monoclinic LiUO5B [P21/c]
functional: r2SCAN+rVV10
ΔEf: -2.93 eV atom⁻¹

Ba8AuBi5 [I-4]
functional: r2SCAN+rVV10
ΔEf: -1.14 eV atom⁻¹

orthorhombic Cu5As2 [Ibam]
functional: r2SCAN
ΔEf: 0.04 eV atom⁻¹

cubic N2O4 [Im-3]
functional: r2SCAN+rVV10
ΔEf: -0.23 eV atom⁻¹

tetragonal ordered W0.875Mo0.125 [P4/mmm]
functional: r2SCAN
ΔEf: 0.00 eV atom⁻¹

orthorhombic Mo4N3 [Imm2]
functional: r2SCAN
ΔEf: -0.47 eV atom⁻¹

tetragonal AuPd6Zr [P4/mmm]
functional: PBEsol
ΔEf: -0.49 eV atom⁻¹

monoclinic SbAs2Se6 [C2/c]
functional: r2SCAN
ΔEf: -0.04 eV atom⁻¹

Nd2Au2Zn15 [R-3m]
functional: r2SCAN
ΔEf: -0.34 eV atom⁻¹

orthorhombic Al3Mo [Immm]
functional: r2SCAN
ΔEf: -0.31 eV atom⁻¹

orthorhombic Sn4LuSr23O32 [Cmmm]
functional: r2SCANh
ΔEf: -2.79 eV atom⁻¹

monoclinic Pd16RuSi15 [Cm]
functional: r2SCAN
ΔEf: -0.45 eV atom⁻¹

Cu2ZnSiTe2Se2 [C2]
functional: r2SCAN
ΔEf: -0.34 eV atom⁻¹

triclinic RhY11F36 [P1]
functional: r2SCAN
ΔEf: -4.19 eV atom⁻¹

PuFeSi2 [P21/m]
functional: r2SCAN
ΔEf: -0.52 eV atom⁻¹

trigonal In3CuLa2 [P3m1]
functional: r2SCAN
ΔEf: -0.58 eV atom⁻¹

orthorhombic Zn2Ir2B [Cmcm]
functional: r2SCAN
ΔEf: -0.33 eV atom⁻¹

Ba7Ru16VO48 [P31m]
functional: r2SCAN
ΔEf: -1.61 eV atom⁻¹

cubic Pd7Fe [Fm-3m]
functional: r2SCAN
ΔEf: -0.07 eV atom⁻¹

trigonal TaFe3Sr3Si2O14 [P321]
functional: HSE06
ΔEf: -2.69 eV atom⁻¹

Hf4TiN4 [I4/m]
functional: r2SCAN
ΔEf: -1.71 eV atom⁻¹

In8Ir(PF6)7F6 [P-1]
functional: r2SCAN
ΔEf: -2.52 eV atom⁻¹

Rb3Ta(O2)4 [I-42m]
functional: r2SCAN+rVV10
ΔEf: -1.61 eV atom⁻¹

tetragonal Al2Pd5Np [I4/mmm]
functional: r2SCAN
ΔEf: -0.86 eV atom⁻¹